| Compound | Case | Theory | Remark | Result |
|---|---|---|---|---|
| hydrogen-doped SnO2 (space group P42/mnm) with 3.12% of the oxygen substituted (1.7×10²¹ dopant atoms/cm³) | neutral dopants in a periodic supercell, undoped r2SCAN lattice parameters, without SOC | LAK on r2SCAN geometries | not checked against measurements; the mass is rough, as the band is strongly mixed | v_doped/v_undoped (band velocity at the Fermi surface, supercell folding corrected) 0.71 |
| Si3Ge (P-4m2) with Sb on 4.17% of the Si sites (1.5×10²¹ cm⁻³) | ordered alloy, periodic array of neutral dopants, site beside 2 Si and 2 Ge, at the undoped r2SCAN lattice, site symmetry mm2, no spin-orbit coupling | HSE06 on r2SCAN geometries | not checked against measurements; another form is close in energy, and other methods may prefer it | v_doped/v_undoped (band velocity at the Fermi surface, supercell folding corrected) 1.01; spectral weight of the unfolded band at the Fermi surface 96 %; site-projected band weight on Sb (Fermi surface) 8.3 %; percentage contribution of the replaced atom to the undoped band at the Fermi level 3.0 % |
| F-43m 3C-SiC with Ge impurities filling 3.7% of the C sites (N_Ge = 1.8×10²¹ cm⁻³) | neutral dopants in a periodic supercell, undoped r2SCAN lattice parameters, without SOC | TASK on r2SCAN geometries | not checked against measurements | conduction-band velocity normalised to the undoped value, after correction for supercell folding, at the energy to which one electron per dopant would fill the band 0.99; retained spectral weight (unfolded conduction band, at the level for 1 electron/dopant) 93 %; contribution of germanium orbitals to the conduction band at the hypothetical Fermi surface for one electron per dopant 3.3 %; projected weight of the undoped conduction band on the atom to be replaced, at the level one electron per dopant would reach 1.1 % |
| GaAs (space group F-43m) doped with 8.1×10²⁰ cm⁻³ C occupying 3.7% of the As sublattice | neutral dopants in a periodic supercell, undoped r2SCAN lattice parameters, without SOC | TASK on r2SCAN geometries | not checked against measurements | v_doped/v_undoped (band velocity at the Fermi surface, supercell folding corrected) 0.97; spectral weight of the unfolded band at the Fermi surface 97 %; site-projected band weight on C (Fermi surface) 1.8 %; percentage contribution of the replaced atom to the undoped band at the Fermi level 2.7 % |
| hexagonal ZnO (P63mc) in which Ga substitutes for 2.08% of the Zn (dopant concentration 8.8×10²⁰ cm⁻³) | neutral dopants in a periodic supercell, undoped r2SCAN lattice parameters, without SOC | r²SCAN | not checked against measurements | v_doped/v_undoped (band velocity at the Fermi surface, supercell folding corrected) 1; spectral weight of the unfolded band at the Fermi surface 99 %; site-projected band weight on Ga (Fermi surface) 1.5 %; percentage contribution of the replaced atom to the undoped band at the Fermi level 0.9 % |
| In2O3:Si (Ia-3, 6.25% of In sites, [Si] = 1.9×10²¹ cm⁻³) | charge-neutral periodic doping, site bonded to 6 oxygen atoms, cell fixed to the undoped r2SCAN lattice, dopant site symmetry -3, no spin-orbit interaction | TASK on r2SCAN geometries | not checked against measurements; another form is close in energy, and other methods may prefer it | v_doped/v_undoped (band velocity at the Fermi surface, supercell folding corrected) 0.97; spectral weight of the unfolded band at the Fermi surface 93 %; site-projected band weight on Si (Fermi surface) 1.1 %; percentage contribution of the replaced atom to the undoped band at the Fermi level 3.4 % |
| 2H-WSe2 (P63/mmc) with Ta on 2% of the W sites (3.2×10²⁰ cm⁻³) | bulk layered crystal, periodic array of neutral dopants, at the undoped r2SCAN+rVV10 lattice, no spin-orbit coupling | LAK on r2SCAN+rVV10 geometries | not checked against measurements | v_doped/v_undoped (band velocity at the Fermi surface, supercell folding corrected) 0.96; spectral weight of the unfolded band at the Fermi surface 81 %; site-projected band weight on Ta (Fermi surface) 4.8 %; percentage contribution of the replaced atom to the undoped band at the Fermi level 1.4 % |
| 4H-SiC (P63mc) with Ge on 6.25% of the C sites (3.0×10²¹ cm⁻³) | periodic array of neutral dopants, site beside 4 Si (hexagonal), at the undoped r2SCAN lattice, site symmetry 3m, no spin-orbit coupling | TASK on r2SCAN geometries | not checked against measurements; another form is close in energy, and other methods may prefer it | conduction-band velocity normalised to the undoped value, after correction for supercell folding, at the energy to which one electron per dopant would fill the band 0.93; retained spectral weight (unfolded conduction band, at the level for 1 electron/dopant) 76 %; contribution of germanium orbitals to the conduction band at the hypothetical Fermi surface for one electron per dopant 5.3 %; projected weight of the undoped conduction band on the atom to be replaced, at the level one electron per dopant would reach 1.5 % |
| 2H-MoSe2 (P63/mmc) with a substitutional Nb_Mo density of 5.0×10²⁰ cm⁻³ (3.12% of the Mo sublattice) | layered crystal in bulk form, neutral dopant superlattice, r2SCAN+rVV10 cell parameters of the undoped host, SOC excluded | r2SCAN on r2SCAN+rVV10 geometries | not checked against measurements | v_doped/v_undoped (band velocity at the Fermi surface, supercell folding corrected) 0.96; spectral weight of the unfolded band at the Fermi surface 81 %; site-projected band weight on Nb (Fermi surface) 5.5 %; percentage contribution of the replaced atom to the undoped band at the Fermi level 2.2 % |
| C2/m β-Ga2O3 with 5.56% Cl-for-O substitution (3.2×10²¹ dopants per cm³) | periodic array of neutral dopants, site beside 3 Ga (1 of them tetrahedral), at the undoped r2SCAN lattice, no spin-orbit coupling | HSE06 on r2SCAN geometries | not checked against measurements | v_doped/v_undoped (band velocity at the Fermi surface, supercell folding corrected) 0.98; spectral weight of the unfolded band at the Fermi surface 86 %; site-projected band weight on Cl (Fermi surface) 2.6 %; percentage contribution of the replaced atom to the undoped band at the Fermi level 3.2 % |
| InAs (space group F-43m) doped with 6.6×10²⁰ cm⁻³ C occupying 3.7% of the As sublattice | neutral dopants in a periodic supercell, lattice constants fixed at the undoped r2SCAN+rVV10 values, without SOC | TASK on r2SCAN geometries | not checked against measurements | v_doped/v_undoped (band velocity at the Fermi surface, supercell folding corrected) 0.97; spectral weight of the unfolded band at the Fermi surface 98 %; site-projected band weight on C (Fermi surface) 2.2 %; percentage contribution of the replaced atom to the undoped band at the Fermi level 2.8 % |
| InAs (space group F-43m) doped with 2.8×10²⁰ cm⁻³ Se occupying 1.56% of the As sublattice | neutral dopants in a periodic supercell, lattice constants fixed at the undoped r2SCAN+rVV10 values, without SOC | LAK on r2SCAN geometries | not checked against measurements | v_doped/v_undoped (band velocity at the Fermi surface, supercell folding corrected) 0.98; spectral weight of the unfolded band at the Fermi surface 97 %; site-projected band weight on Se (Fermi surface) 2.0 %; percentage contribution of the replaced atom to the undoped band at the Fermi level 0.6 % |